r2SCAN meta-GGA predicts that an O atom (bonded to 1 In and 2 Ga; 3.74 Å from the defect) at interstitial H (charge +1; as a hydroxyl; nearest metals In at 2.5 Å, In at 2.6 Å, In at 2.8 Å, In at 2.9 Å and Ga at 3.1 Å) in amorphous In-Ga-Zn oxide (In:Ga:Zn = 2:3:1) (remark: such values missed their lab check; a learned potential made the glass) has a NQCC C_Q for ¹⁷O of 4.62 MHz and an EFG tensor asymmetry of 0.46.

r2SCAN meta-GGA predicts that an O atom (bonded to 1 In and 2 Ga; 2.73 Å from the defect) at an O vacancy (charge 0; the missing O was bonded to 3 In and 1 Ga; nearest metals In at 1.7 Å, Ga at 1.8 Å, In at 2.2 Å, In at 2.6 Å and Ga at 3.0 Å) in amorphous In-Ga oxide (In:Ga = 1:1) (remark: such values missed their lab check; a learned potential made the glass) has a NQCC C_Q for ¹⁷O of 5.84 MHz and an EFG tensor asymmetry of 0.53.

LAK on r²SCAN geometries gives an O atom (bonded to 2 In and 2 Zn; 3.72 Å from the defect) at interstitial H (charge -1; as a hydroxyl; nearest metals In at 2.4 Å, In at 2.7 Å, In at 2.8 Å, In at 2.8 Å and Zn at 3.2 Å) in amorphous In-Zn oxide (In:Zn = 5:1) (remark: such values missed their lab check; a learned potential made the glass; it may ionize in a larger cell; metals trap two of the electrons, and in HSE06 such forms are almost never as stable as charge +1; includes a lasting rearrangement of the glass) a NQCC C_Q for ¹⁷O of 2.17 MHz.

HSE06 on r²SCAN geometries gives an O atom (bonded to 1 In, 1 Ga and 1 Zn at 1.91 to 2.09 Å) in amorphous In-Ga-Zn-O (In:Ga:Zn = 3:2:1) (pristine, quenched model 5) (remark: such values missed their lab check; a learned potential made the glass) a NQCC C_Q for ¹⁷O of 3.73 MHz.

r2SCAN meta-GGA predicts that an O atom (bonded to 3 In; 2.54 Å from the defect) at an O vacancy with one H 2.5 Å away (charge -1; as H on metal; the missing O was bonded to 4 In; the metals nearest to the vacant site are In at 1.9 Å, In at 2.0 Å, In at 2.0 Å, In at 2.4 Å and In at 3.7 Å) in amorphous In-Ga-Zn-O (In:Ga:Zn = 4:1:1) (remark: such values missed their lab check; a learned potential made the glass; the structure isn't a minimum in HSE06; it may ionize in a larger cell; metals trap two of the electrons, and in HSE06 such forms are almost never as stable as charge +1; includes a lasting rearrangement of the glass) has a NQCC C_Q for ¹⁷O of 5.67 MHz and an EFG tensor asymmetry of 0.40.

LAK on r²SCAN geometries gives an O atom (bonded to 2 In, 1 Ga and 1 Zn; to 2 In and 1 Ga without the defect; 2.52 Å from the defect) at an O vacancy holding one H (charge -1; as H on metal; the missing O was bonded to 2 In and 2 Zn; nearest metals Zn at 1.7 Å, In at 1.8 Å, Zn at 2.0 Å, In at 2.4 Å and In at 3.5 Å) in amorphous In-Ga-Zn-O (In:Ga:Zn = 2:1:3) (remark: such values missed their lab check; a learned potential made the glass; it may ionize in a larger cell; metals trap two of the electrons, and in HSE06 such forms are almost never as stable as charge +1) a NQCC C_Q for ¹⁷O of -4.00 MHz.

HSE06 on r²SCAN geometries gives an O atom (bonded to 4 Zn at 1.95 to 2.11 Å) in amorphous In-Ga-Zn-O (In:Ga:Zn = 1:3:6) (pristine, quenched model 6) (remark: such values missed their lab check; a learned potential made the glass) a NQCC C_Q for ¹⁷O of 3.54 MHz.

r2SCAN meta-GGA gives an O atom (bonded to 2 Ga and 1 Zn at 1.80 to 2.00 Å) in amorphous In-Ga-Zn oxide (In:Ga:Zn = 1:3:2) (defect-free, quenched sample 6) (remark: such values missed their lab check; a learned potential made the glass; the sign means little, as η is near 1) a NQCC C_Q for ¹⁷O of 5.47 MHz and an EFG tensor asymmetry of 0.92.

r2SCAN meta-GGA predicts that an O atom (bonded to 2 Ga and 2 Zn at 1.86 to 2.28 Å) in amorphous gallium zinc oxide with an atomic Ga:Zn ratio of 1:1 (pristine, quenched model 5) (remark: such values missed their lab check; a learned potential made the glass; the sign means little, as η is near 1) has a NQCC C_Q for ¹⁷O of 3.59 MHz and an EFG tensor asymmetry of 0.93.

r2SCAN meta-GGA gives an O atom (bonded to 3 In at 2.05 to 2.18 Å) in amorphous In-Ga-Zn oxide (In:Ga:Zn = 3:1:1) (defect-free, quenched sample 8) (remark: such values missed their lab check; a learned potential made the glass) a NQCC C_Q for ¹⁷O of 5.15 MHz and an EFG tensor asymmetry of 0.47.

r2SCAN meta-GGA predicts that an O atom (bonded to 1 In and 2 Ga at 1.88 to 2.14 Å) in amorphous indium gallium oxide with an atomic In:Ga ratio of 1:5 (pristine, quenched model 7) (remark: such values missed their lab check; a learned potential made the glass) has a NQCC C_Q for ¹⁷O of 4.57 MHz and an EFG tensor asymmetry of 0.52.

LAK on r²SCAN geometries predicts that an O atom (bonded to 2 In and 2 Zn; 3.50 Å from the defect) at interstitial H (charge -1; as a hydroxyl; nearest metals In at 2.5 Å, Zn at 2.5 Å, Zn at 2.6 Å, Zn at 2.6 Å and Zn at 2.7 Å) in amorphous indium zinc oxide with an atomic In:Zn ratio of 1:3 (remark: such values missed their lab check; a learned potential made the glass; it may ionize in a larger cell; metals trap two of the electrons, and in HSE06 such forms are almost never as stable as charge +1; includes a lasting rearrangement of the glass) has a NQCC C_Q for ¹⁷O of -0.83 MHz.